| compound | system | theory | remark | ¹⁷O quadrupolar coupling constant C_Q [MHz] | EFG tensor asymmetry |
|---|---|---|---|---|---|
| amorphous InGaZnO_x (In/Ga/Zn molar ratio 1/1/2) | O atom (of a hydroxyl; neighbours Zn at 1.98 Å (which has 4 O), In at 2.19 Å (5 O), In at 2.53 Å (6 O); H at 0.970 Å; 0.97 Å from the defect) at interstitial H (charge +1; as a hydroxyl; nearest metals Zn at 2.3 Å, In at 2.6 Å, In at 2.8 Å, Ga at 2.8 Å and Zn at 3.3 Å) | r²SCAN | such values missed their lab check; a learned potential made the glass | -6.31 | 0.31 |